{"formula": "CoCu2 intermetallic", "sg": "Fm-3m", "xc": "RPBE", "magnetic moment [μB per atom]": 0.59}
{"formula": "lanthanum yttrium aluminum oxide LaYAl2O6", "sg": "Imm2", "xc": "DFT-PBEsol", "remark": "doubtful", "hole mass (harmonic mean over directions) [m_e]": 1.034}
{"formula": "CeAlSn intermetallic", "sg": "I41md", "case": "(001)-plane biaxial strain: -1.6%", "xc": "DFT-PBEsol", "magnetic moment [μB per atom]": 0.32}
{"formula": "SbIn", "sg": "C2/m", "xc": "SCAN", "density of states within about 0.2 eV of the Fermi level [states/eV per atom]": 0.487}
{"formula": "VRuO3", "sg": "R32", "xc": "DFT-PBE", "remark": "doubtful: it includes the strain energy of another functional's geometry", "formation energy [eV per atom]": -1.56}
{"formula": "AlB2N3", "sg": "Cmc21", "case": "+1.6% biaxial strain in the (010) plane, other dimensions held", "xc": "DFT-r2SCAN", "mean distance to the nearest neighbour [Å]": 1.616, "shortest distance from B to its first shell of neighbours [Å]": 1.563, "longest distance from B to its first shell of neighbours [Å]": 1.666}
{"formula": "Pd2AuAg intermetallic", "sg": "Pmm2", "xc": "SevenNet-0 (machine-learned potential)", "remark": "without LO-TO splitting", "highest zone-center phonon [cm⁻¹]": 167}
{"formula": "CdCl2-type CoCl2", "sg": "R-3m", "case": "-0.8% [11-20] uniaxial strain", "xc": "vdW-DF-cx", "remark": "without LO-TO splitting", "highest zone-center phonon [cm⁻¹]": 277}
{"formula": "YSc4N5", "sg": "R-3m", "case": "+1.6% biaxial strain in the (10-10) plane, other dimensions held", "xc": "PET-MAD-S 1.6 (machine-learned potential)", "energy relative to the unstrained cell [meV/atom]": 8.530, "mean in-plane stress, positive in tension [GPa]": 6.880}
{"formula": "AlInAsSb", "sg": "Pmm2", "case": "in the InGaAsSb lattice", "xc": "DFT-PBE", "shear modulus (Hill average) [GPa]": 26.44, "Young's modulus (Hill average) [GPa]": 66.75}
{"formula": "Cs2AuBiBr6", "sg": "P4/mmm", "xc": "WC", "formation energy [eV per atom]": -1.24}
{"formula": "CaCr2PAs", "sg": "P3m1", "case": "at 4 GPa", "xc": "DFT-PBEsol", "density of states within about 0.2 eV of the Fermi level [states/eV per atom]": 0.867, "spin polarisation near the Fermi level [%]": 1.22, "largest spin moment on one atom [μB]": 2.481}
{"formula": "hafnium zirconium vanadium nitride HfZrVN3", "sg": "Imm2", "xc": "MACE-MPA-0 (machine-learned potential)", "shear modulus (Hill average) [GPa]": 124.1, "Young's modulus (Hill average) [GPa]": 318.0, "Poisson's ratio (Hill average)": 0.281, "longitudinal speed of sound in a polycrystal [km/s]": 6.744, "transverse speed of sound in a polycrystal [km/s]": 3.722, "elastic Debye temperature [K]": 551.9}
{"formula": "Hg3Cd3Se2Te4", "sg": "P3m1", "xc": "PET-MAD-S 1.6 (machine-learned potential)", "formation energy [eV per atom]": -0.44}
{"formula": "titanium tungsten oxide TiWO5", "sg": "Amm2", "case": "-1.6% [010] uniaxial strain", "xc": "MACE-MPA-0 (machine-learned potential)", "volume [Å³ per atom]": 13.5}
{"formula": "WNbS3Te", "sg": "P3m1", "xc": "PBE+D3(BJ)", "density of states within about 0.2 eV of the Fermi level [states/eV per atom]": 0.468}